Relaxed structures from a DFT study of interstitial O near the interface of HfO2/SiO2 on Si0.5Ge0.5(001) strained to Si

They can include metastable forms and reference structures, such as a clean host or a free molecule. Learned potentials proposed many of the starting structures, and made any amorphous part.

A periodic cell (Ge80H8Hf66O261Si164, charge -2), relaxed in HSE06:
579
Lattice="10.8885 10.8885 0 -10.8885 10.8885 0 1.0953 -0.3708 38.3968" pbc="T T T"
O -8.036 13.634 0.028
O 2.853 13.625 0.05
O -2.567 8.111 0.075
O -2.567 19.008 0.06
Si -1.43 20.164 0.124
Si 1.974 7.059 0.249
Si -1.425 9.263 0.152
Si -6.846 9.438 0.243
Si -6.854 14.749 0.173
Si 4.03 14.744 0.188
Si 1.967 17.951 0.233
Si 1.605 1.735 0.286
Si 4.034 9.445 0.254
Si 1.604 12.621 0.327
Si -3.69 17.875 0.349
Si -3.676 6.965 0.362
Si 7.47 12.688 0.433
Si -1.778 3.61 0.454
Si -3.415 12.682 0.456
Si -1.78 14.497 0.476
Si 0.207 19.008 1.434
Si 0.212 8.112 1.451
Ge -5.279 8.23 1.55
Si -8.046 10.981 1.512
Si 2.839 10.979 1.534
Si 3.023 5.489 1.587
Ge 5.604 8.242 1.559
Si -2.409 10.923 1.587
Si 8.473 10.931 1.575
Si -5.241 13.644 1.563
Si 5.648 13.641 1.564
Si 3.013 16.381 1.581
Ge 0.073 2.802 1.687
Si -2.575 5.408 1.695
Ge 0.071 13.695 1.71
Si -2.589 16.308 1.685
Si -1.119 6.794 2.938
Ge -9.345 9.518 2.892
Ge 1.539 9.517 2.907
Si -6.627 12.271 2.922
Si 4.26 12.276 2.932
Si -1.122 17.686 2.93
Ge 1.553 4.201 2.996
Ge -6.576 6.843 3.034
Ge 4.313 6.846 3.042
Ge -3.867 9.6 2.966
Ge 7.02 9.611 2.969
Ge 1.554 15.096 3.002
Ge -1.142 1.326 3.12
Ge -3.961 4.097 3.078
Ge -1.137 12.205 3.126
Ge -3.959 14.987 3.079
Si -2.488 8.17 4.313
Si -7.96 13.634 4.318
Si 2.924 13.64 4.328
Si -2.49 19.059 4.309
Si -2.535 2.752 4.438
Si 0.17 5.508 4.42
Si -7.961 8.231 4.373
Si 2.922 8.233 4.38
Si -5.294 10.924 4.36
Si 5.588 10.93 4.367
Si -2.525 13.63 4.433
Si 0.168 16.394 4.421
Ge -5.253 5.495 4.509
Ge 5.636 5.494 4.509
Ge -10.621 10.846 4.458
Ge 0.264 10.845 4.472
Ge 1.629 1.41 5.818
Si -1.17 4.129 5.8
Ge 4.203 4.094 5.814
Ge -3.813 6.881 5.842
Ge 1.57 6.859 5.781
Ge 7.077 6.875 5.839
Ge -1.202 9.51 5.81
Ge 9.693 9.508 5.8
Si -6.602 9.562 5.785
Si 4.273 9.568 5.79
Ge -3.896 12.249 5.78
Ge 1.62 12.302 5.827
Ge 6.979 12.26 5.787
Si -1.158 14.993 5.801
Ge 4.203 14.988 5.82
Ge 1.581 17.737 5.775
Si 0.172 2.757 7.168
Si -2.478 5.482 7.241
Si 2.907 5.508 7.199
Si -5.251 8.218 7.208
Si 5.622 8.212 7.19
Si -7.905 10.917 7.214
Si -2.517 10.92 7.199
Si 2.959 10.919 7.228
Si 8.368 10.922 7.177
Ge -5.244 13.64 7.205
Si 0.179 13.633 7.206
Ge 5.617 13.638 7.226
Si -2.478 16.338 7.218
Si 2.917 16.397 7.218
Ge 0.206 19.059 7.232
Ge 0.199 8.188 7.25
Si -1.174 1.393 8.546
Ge -3.872 4.127 8.63
Ge 1.547 4.125 8.561
Si -6.587 6.832 8.588
Si 4.286 6.824 8.57
Ge 7.04 9.545 8.578
Ge -9.291 9.568 8.618
Ge -3.845 9.556 8.618
Si -1.18 12.268 8.591
Ge -3.861 15.004 8.639
Ge 1.578 15.002 8.592
Ge -1.183 6.863 8.707
Ge 1.575 9.586 8.655
Ge -6.584 12.283 8.655
Ge 4.262 12.282 8.683
Ge -1.164 17.693 8.662
Si 11.026 10.917 9.936
Si -2.509 2.709 9.983
Si 2.953 2.837 9.967
Si -5.266 5.485 10.016
Si 5.603 5.479 9.99
Si -7.897 8.188 9.994
Si 2.97 8.169 9.983
Si 8.369 8.2 10.026
Si 0.119 10.917 10.022
Ge 5.703 10.909 10.045
Si -2.505 13.594 10.023
Ge 0.213 5.459 10.07
Si -2.506 8.276 10.129
Ge -5.15 10.949 10.082
Si 2.933 13.708 10.06
Ge 0.225 16.323 10.081
Ge 1.582 1.392 11.214
Ge 1.515 12.295 11.343
Ge -1.239 4.092 11.423
Si 4.286 4.14 11.413
Ge -3.889 6.83 11.428
Ge 7.012 6.793 11.385
Ge 1.606 6.871 11.449
Ge -6.547 9.545 11.424
Ge 4.352 9.479 11.41
Si 9.705 9.586 11.381
Ge 1.637 17.747 11.432
Ge 7.077 12.274 11.497
Ge -1.217 14.969 11.457
Si 4.33 15.027 11.464
Si -1.201 9.673 11.575
Ge -3.831 12.336 11.584
Si 2.956 10.934 12.612
Si -7.931 11.015 12.641
Ge 0.214 2.668 12.687
Si 0.197 19.146 12.719
Si 3.013 5.531 12.83
Si 0.175 8.214 12.816
Si -2.619 16.295 12.832
Si -2.57 5.468 12.858
Ge 5.721 8.134 12.928
Ge -5.162 8.226 12.941
Si 8.368 10.815 12.909
Ge 0.146 13.568 12.88
Si 5.67 13.639 12.867
Si -5.253 13.762 12.873
Si 3.02 16.414 12.857
Si -2.487 11.042 13.149
Ge 1.589 4.098 14.029
Ge -9.239 9.623 14.005
Ge 1.689 9.565 14.031
Si -1.18 17.764 13.988
Si 4.314 12.14 14.072
Si -6.604 12.268 14.115
Ge 1.643 14.973 14.113
Si -1.177 6.842 14.182
Ge 9.804 12.17 14.188
Ge 4.33 6.78 14.417
Ge -6.633 6.92 14.39
Ge -3.676 14.752 14.364
Ge 6.992 14.983 14.357
Ge 7.099 9.474 14.498
Ge -3.817 9.577 14.534
Ge -1.089 12.392 14.678
Si 0.113 16.352 15.239
Si 2.675 2.517 15.378
Si 0.021 5.228 15.353
Si 2.791 13.323 15.358
Si 0.583 0.204 15.482
Si -2.115 2.926 15.484
Si 3.34 8.701 15.498
Si -7.576 8.845 15.5
Si 5.099 10.401 15.481
Si -5.813 10.513 15.498
Si 0.666 11.052 15.526
Si 6.046 5.57 15.578
Si -5.006 5.787 15.668
Si -2.528 18.62 15.74
Si -2.596 7.854 15.806
O 1.594 1.409 15.903
O -1.05 4.098 15.932
O 1.753 12.208 15.944
O -1.137 15.478 15.883
O 7.142 6.706 16.039
O -3.79 6.787 16.08
H 0.911 17.123 16.226
H 0.741 5.874 16.47
Si -1.304 14.011 16.567
O 3.116 3.274 16.747
O 3.471 14.016 16.659
O 8.414 12.942 16.828
O 0.422 10.186 16.902
H 5.316 10.926 16.861
H -5.615 10.992 16.895
O 0.35 21.18 16.892
O 5.384 5.131 17.004
O 2.553 8.537 16.961
O -8.322 8.761 16.982
O 5.203 16.32 17.111
O -1.757 18.765 17.197
O -1.915 8.057 17.297
O -2.695 13.761 17.342
Si 1.376 9.254 17.831
O -0.185 14.111 17.78
Si 1.37 20.336 17.847
O 6.972 14.654 17.976
Si 3.088 14.171 18.219
O -0.345 16.748 18.246
Si 2.603 3.449 18.269
O 1.093 4.035 18.34
Si 8.089 13.546 18.291
O -0.884 5.867 18.378
O 1.973 15.322 18.438
Si 5.682 15.496 18.402
Si -0.835 18.271 18.448
Si 5.267 4.574 18.488
O 0.41 8.164 18.54
Si -1.054 7.47 18.552
O 0.473 19.207 18.564
O -4.834 14.085 18.715
Si 0.367 15.353 18.687
O 2.653 12.744 18.791
Si -3.288 13.586 18.847
O -1.447 3.316 18.884
O 3.703 4.453 18.911
O 4.458 14.609 18.948
O 2.723 2.03 19.008
Si -0.315 4.482 19.011
O 2.108 10.152 18.956
O -8.84 10.374 18.98
O -3.501 12.017 19.168
O 7.419 12.454 19.262
O -4.737 5.536 19.63
O 5.995 5.573 19.551
Si 2.1 11.572 19.726
Si -8.766 11.716 19.879
O -1.647 18.358 19.874
O -1.794 7.745 19.997
O -2.372 14.273 19.965
O 0.567 11.963 20.091
O 0.614 1.283 20.277
O -4.23 9.813 20.289
O 6.696 10.081 20.288
O 0.116 15.275 20.272
Si -3.351 11.17 20.518
Si 7.539 11.458 20.533
O -0.087 4.728 20.58
O -1.744 10.902 20.683
O 9.144 11.209 20.691
O 2.995 11.446 21.054
Si -4.697 16.15 21.116
Si -4.434 5.127 21.164
O -7.916 11.474 21.221
Si -0.495 11.728 21.26
Si -0.498 1.042 21.393
O -3.016 4.45 21.459
Si -1.554 18.675 21.463
Si -1.696 7.951 21.606
Hf 5.972 8.79 21.599
Hf -1.287 15.073 21.565
Hf -4.934 8.679 21.691
O -5.712 15.007 21.685
O 5.309 15.015 21.74
O -3.231 15.845 21.74
O 5.964 6.685 21.825
O -4.501 6.579 21.884
O -3.773 11.869 21.911
O 7.097 12.106 21.934
O -0.563 19.807 21.88
O 3.207 5.747 22.002
O -6.818 8.163 22.043
O 3.218 16.597 21.965
O 7.863 8.223 22.103
O -0.563 8.891 22.09
O -0.919 13.113 22.065
Hf -1.126 4.444 22.173
O 4.09 8.312 22.205
O -0.842 2.405 22.264
O -1.584 6.521 22.424
O -3.049 8.489 22.423
O 2.881 14.004 22.391
O -1.3 17.299 22.36
O 2.797 3.119 22.541
Si 3.826 4.348 22.531
O 1.567 7.719 22.508
Si 3.91 15.228 22.473
O 1.49 18.5 22.489
O 0.237 11.099 22.567
Si 2.981 18.039 22.649
Si 3.029 7.191 22.694
O 10.964 11.133 22.685
O 5.404 10.28 22.842
O -5.546 10.204 22.919
Hf 3.17 11.893 22.938
Hf -7.745 11.888 23.135
O 0.239 15.329 23.23
Hf -3.336 17.305 23.401
Hf 0.664 20.109 23.411
O 0.391 4.782 23.524
Hf 0.745 9.241 23.508
O -8.318 9.912 23.598
Hf -3.301 6.609 23.706
O 2.655 10.014 23.663
Hf -4.309 11.661 23.817
Hf 6.568 11.745 23.811
O 1.638 12.624 23.948
O -5.974 12.798 23.877
O 4.829 12.776 23.865
O 1.56 1.751 24.076
Hf -0.436 12.435 24.126
O 3.852 15.443 24.121
O 3.819 4.562 24.189
O -4.434 4.981 24.18
O -4.49 15.809 24.152
Hf -0.483 1.496 24.332
O -2.039 4.854 24.323
O 3.379 7.161 24.343
O -5.043 7.587 24.341
O 5.913 7.563 24.292
O -2.487 12.799 24.265
O 8.388 12.876 24.346
Hf 1.811 14.652 24.317
O -2.094 15.676 24.291
O 3.348 18.097 24.314
Hf 4.501 9.17 24.438
Hf 1.83 3.772 24.544
Hf -6.472 9.173 24.496
Hf -0.441 16.867 24.57
O -2.161 18.232 24.813
O 0.515 18.76 24.924
O 0.582 7.817 25.037
O -0.203 10.652 25.026
Hf -0.456 6.016 25.087
O -2.152 7.432 25.145
O 6.423 10.108 25.056
O 10.523 10.545 25.094
O -4.642 10.109 25.218
Hf 5.053 5.931 25.283
Hf -3.365 14.448 25.291
Hf 4.993 16.779 25.306
O -7.156 11.186 25.371
Hf 7.479 14.49 25.358
O 1.383 16.386 25.372
O 0.147 13.839 25.51
O 0.104 3.003 25.633
O 4.021 11.067 25.572
O 1.366 5.432 25.812
O -4.297 12.516 25.831
O 6.517 12.566 25.826
Hf -6.314 13.095 26.019
Hf 4.471 13.09 26.013
O 2.663 13.908 26.108
O 2.718 2.942 26.24
Hf 2.041 18.164 26.241
O -7.241 8.73 26.345
O 3.651 8.674 26.258
O -5.262 14.894 26.302
O 5.538 14.889 26.298
Hf 2.163 7.266 26.365
O 6.698 6.371 26.648
O -0.901 16.915 26.621
O -4.215 6.276 26.654
O 3.771 5.971 26.823
O -2.177 9.758 26.847
O 3.654 16.905 26.792
Hf -2.403 18.3 26.804
O -1.11 5.959 26.956
O 8.381 9.585 26.971
Hf -3.941 10.652 27.038
Hf 6.702 10.721 26.978
Hf -2.564 7.572 27.138
Hf 10.393 10.261 27.134
Hf -0.227 10.431 27.086
O 1.389 0.714 27.193
Hf -7.895 10.476 27.194
O 1.625 11.592 27.216
O -2.861 14.644 27.189
O 1.305 20.013 27.164
O -2.939 3.745 27.253
O 1.352 9.08 27.266
Hf 3.231 10.346 27.343
O 9.829 12.209 27.374
O -0.865 12.324 27.41
Hf 0.999 13.515 27.391
Hf 0.935 2.652 27.53
O -6.233 11.851 27.667
O 4.588 12.063 27.778
O -4.319 8.856 27.88
O 5.516 9.441 27.883
O -0.784 18.932 28.063
Hf -4.395 4.942 28.242
Hf -4.288 15.849 28.193
O 1.661 17.591 28.244
O 1.997 6.87 28.423
O -0.89 7.869 28.381
O -0.423 14.813 28.433
O -0.529 3.849 28.529
O 7.188 12.014 28.496
O -3.608 12.063 28.467
O 2.265 14.613 28.585
O -2.605 17.022 28.645
O 2.252 3.773 28.652
Hf 8.819 13.325 28.679
Hf -1.956 13.424 28.684
Hf -0.632 16.811 28.739
Hf 3.457 5.437 28.813
O -5.935 14.64 28.823
Hf 3.375 16.315 28.777
O -2.869 6.163 28.896
O 4.869 14.736 28.915
Hf -0.932 5.811 29.092
O -5.73 6.489 29.118
O 5.277 6.482 29.133
O -8.063 9.651 29.155
O -0.222 10.287 29.173
O 10.619 10.299 29.217
Hf 0.86 8.468 29.321
O 2.865 9.666 29.3
Hf 0.89 19.445 29.25
Hf -5.282 12.785 29.491
Hf 5.545 12.77 29.566
O 0.946 1.848 29.68
Hf -5.129 8.388 29.689
Hf 5.575 8.478 29.67
O 0.875 12.764 29.729
O 7.273 14.33 29.737
O -3.553 14.383 29.699
O -5.497 10.511 29.956
O 5.382 10.704 30.238
O -7.149 12.405 30.214
O 3.651 12.476 30.283
O 0.133 17.91 30.333
Hf 2.375 2.975 30.533
O 0.193 6.888 30.457
O 7.295 8.372 30.507
Hf 2.289 13.912 30.512
O -1.666 12.692 30.552
O 9.266 12.74 30.574
O 2.728 16.067 30.635
O 2.94 5.105 30.703
O -3.531 8.243 30.7
Hf -7.303 10.376 30.832
Hf -0.03 11.351 30.891
Hf 10.894 11.381 30.906
Hf 3.564 10.48 30.958
O -1.346 4.636 31.095
O -1.328 15.402 31.144
O -6.461 8.522 31.227
O 0.883 9.336 31.222
O 1.004 20.279 31.179
O 4.403 8.551 31.267
O -5.03 13.387 31.546
O 5.852 13.411 31.615
Hf -2.946 14.135 31.688
Hf 7.912 14.132 31.712
O 1.959 0.885 31.932
O 1.078 3.705 31.975
O 1.886 11.711 31.989
Si 7.695 8.466 32.078
O 1.091 14.566 32.082
Si -0.297 4.492 32.304
Si -3.184 8.435 32.261
O 3.544 14.384 32.323
O -1.72 18.813 32.31
O 3.527 3.399 32.397
O -3.8 4.936 32.428
Si -0.298 15.353 32.354
O -3.814 15.802 32.394
Hf 0.258 18.777 32.39
O -1.727 7.863 32.514
Hf 0.258 7.856 32.473
O 2.404 7.226 32.591
O 7.47 9.982 32.578
O -1.013 10.982 32.61
O 9.896 10.98 32.602
O 2.403 18.142 32.564
O -3.428 9.976 32.66
Hf 2.528 5.2 32.772
Si -6.033 13.502 32.831
Si 4.799 13.543 32.845
Hf 2.507 16.12 32.76
O 6.559 7.597 32.936
O 0.338 16.739 32.882
O 0.358 5.807 32.959
O -7.662 9.87 33.018
O -3.051 12.626 32.966
O 7.848 12.61 32.957
O -4.374 7.611 33.09
O 3.214 9.876 33.107
Si 8.415 11.136 33.228
O -6.614 12.029 33.215
O 4.164 12.088 33.224
O 4.763 5.998 33.274
Hf -6.824 7.982 33.272
Hf 4.053 7.974 33.294
Si -2.474 11.16 33.258
Si -8.123 11.392 33.314
O 4.741 16.871 33.264
O -1.075 3.571 33.416
Si -4.501 5.961 33.424
Si 6.415 5.982 33.365
Si 2.686 11.386 33.382
O -1.054 14.479 33.514
O -5.44 14.207 34.178
O 5.392 14.232 34.2
O 0.258 19.594 34.207
O 0.301 8.702 34.27
O 1.943 0.799 34.635
O 2.472 5.22 34.737
O 1.876 11.69 34.702
O 2.424 16.132 34.722
O -3.7 5.862 34.845
O 7.207 5.905 34.793
O 8.241 10.946 34.852
O -2.614 10.981 34.883
Si -0.882 3.424 35.07
O 3.425 18.538 35.133
O 3.426 7.637 35.157
Si -0.883 14.343 35.153
O 0.643 2.883 35.436
O 0.638 13.799 35.528
O -1.258 4.897 35.603
O -1.614 7.452 35.592
O 8.823 13.368 35.588
O -1.63 18.373 35.564
O 3.504 2.546 35.672
Si -0.118 8.125 35.705
O -2.076 13.404 35.666
O 3.485 13.422 35.709
Si -5.76 13.693 35.706
Si 5.108 13.688 35.723
O -1.265 15.822 35.672
Si 2.447 17.378 35.746
Si -0.137 19.045 35.663
Si 1.981 1.954 35.779
Si -2.395 6.052 35.804
Si 2.465 6.463 35.765
O -4.677 12.469 35.85
O 6.206 12.471 35.825
Si 1.957 12.847 35.841
Si -2.411 16.978 35.797
Si -3.068 12.139 35.909
Si 7.813 12.124 35.871
O 0.945 17.908 36.036
O 0.952 6.969 36.059
O -0.077 20.115 36.922
O -0.054 9.199 36.953
O -5.43 14.682 36.965
O 5.453 14.671 36.98
O 1.908 1.236 37.23
O 2.89 5.902 37.232
O 2.87 16.808 37.211
O -2.997 5.969 37.308
O 1.899 12.11 37.28
O -3.048 16.919 37.289
H -5.149 9.617 37.396
H 5.726 9.63 37.408
O -2.763 11.657 37.411
O 8.127 11.673 37.382
H -0.216 3.669 37.52
H -0.206 14.556 37.549
O -6.865 7.947 38.221
O 4.016 7.953 38.232
